Computed values

ZrPt₃ (R3̄m) / r2SCAN / shear modulus of elasticity: 105 GPa / Young's modulus (Y): 275 GPa
YSbSe (P4/nmm) / r2SCAN+D4 / shear modulus of elasticity: 43 GPa / Young's modulus (Y): 108 GPa
MgB2C2 (Pnnm) / r2SCAN / shear modulus of elasticity: 127 GPa / Young's modulus (Y): 296 GPa
Al₃MoO₆ (R3̄) / r2SCAN+U / shear modulus of elasticity: 120 GPa / Young's modulus (Y): 309 GPa
Nd₄Cu₅O₁₁ (C2/m) / r2SCAN+U / shear modulus of elasticity: 61 GPa / Young's modulus (Y): 161 GPa
HfTiC₂ (R3̄m) / r2SCAN / shear modulus of elasticity: 189 GPa / Young's modulus (Y): 453 GPa
Zr₃Nb₂Sn₂Si (P6₃/mmc) / r2SCAN / shear modulus of elasticity: 63 GPa / Young's modulus (Y): 164 GPa
Na₃Ba₃GaAs₄ (P6₃mc) / r2SCAN / shear modulus of elasticity: 19 GPa / Young's modulus (Y): 48 GPa
ThZr₃Pt₄ (Cm) / r2SCAN / shear modulus of elasticity: 49 GPa / Young's modulus (Y): 133 GPa
Hf2Fe3Co (R-3m) / r2SCAN / shear modulus of elasticity: 88 GPa / Young's modulus (Y): 224 GPa
Ga₇Te₁₀ (R32) / r2SCAN+rVV10 / shear modulus of elasticity: 18 GPa / Young's modulus (Y): 43 GPa
AlVO4 (P-1) / r2SCAN / shear modulus of elasticity: 104 GPa / Young's modulus (Y): 259 GPa
ZrNb₂Fe₄Si (R3m) / PBEsol / shear modulus of elasticity: 92 GPa / Young's modulus (Y): 240 GPa
AuIrSe4 (P2/m), no spin / r2SCAN+rVV10 / shear modulus of elasticity: 40.8 GPa / Young's modulus (Y): 99.8 GPa
TiMoRe₂ (Fm3̄m) / r2SCAN / shear modulus of elasticity: 147 GPa / Young's modulus (Y): 377 GPa
Mn4W2O9 (Cc) / r2SCAN+U / shear modulus of elasticity: 57 GPa / Young's modulus (Y): 153 GPa
V₃BO (Cmcm) / PBEsol / shear modulus of elasticity: 154 GPa / Young's modulus (Y): 388 GPa
TlCuFe2Se2S2 (P2) / r2SCAN / shear modulus of elasticity: 10 GPa / Young's modulus (Y): 27 GPa
LiHo₃S₄ (Pm3̄m) / r2SCAN / shear modulus of elasticity: 57.9 GPa / Young's modulus (Y): 144 GPa
FeNiSi (Pnma) / r2SCAN / shear modulus of elasticity: 85 GPa / Young's modulus (Y): 220 GPa
2H-CuCoO₂ / r2SCAN+U / shear modulus of elasticity: 74 GPa / Young's modulus (Y): 198 GPa
MgTi₂V₂N₅ (C2/m) / r2SCAN / shear modulus of elasticity: 195 GPa / Young's modulus (Y): 466 GPa
As₂Te₃ (P3₁) / r2SCAN+rVV10 / shear modulus of elasticity: 16 GPa / Young's modulus (Y): 38 GPa
Mn₄Rh₂Cu₂N (I4/mmm) / r2SCAN / shear modulus of elasticity: 74 GPa / Young's modulus (Y): 192 GPa
Mg₃SbN (P6₃/mmc) / r2SCAN / shear modulus of elasticity: 58 GPa / Young's modulus (Y): 141 GPa
NaSrOsTcO₆ (R3) / r2SCAN / shear modulus of elasticity: 74 GPa / Young's modulus (Y): 195 GPa
Mn₂V₃O₈ (P6₃) / r2SCAN+U / shear modulus of elasticity: 48 GPa / Young's modulus (Y): 129 GPa
Li₄Ca₁₈Ni₅Pd₉N₉ (Pmmm) / r2SCAN / shear modulus of elasticity: 34 GPa / Young's modulus (Y): 88 GPa
ZrSiTe₄ (Cmc2₁) / r2SCAN+rVV10 / shear modulus of elasticity: 21 GPa / Young's modulus (Y): 51 GPa
PBr5 (F-43m) / r2SCAN / shear modulus of elasticity: 1 GPa / Young's modulus (Y): 2 GPa
Mg₃VO₄ (I4₁32) / r2SCAN+U / shear modulus of elasticity: 127 GPa / Young's modulus (Y): 306 GPa
CrVO₄ (Cc) / r2SCAN+U / shear modulus of elasticity: 79 GPa / Young's modulus (Y): 201 GPa